Calculated properties

PBEsol predicts that interstitial C next to a vacancy of Al in Cu2Al3 (space group P-3m1) (vacancy on the 1a Al site) (remark: not checked against measurements; a lower pair with a displaced host atom isn't counted; only metastable, as the same atoms are lower as a pair) has a formation energy above that of the most favorable C site, at the Cu-rich extreme where the formation energy of a native defect falls to zero of 1.88 eV, a formation energy above that of the most favorable C site, at the Al-rich extreme where the formation energy of a native defect falls to zero of 2.53 eV and a relative formation energy of C (most stable site = 0) at chemical potentials midway between the two limits of 2.20 eV.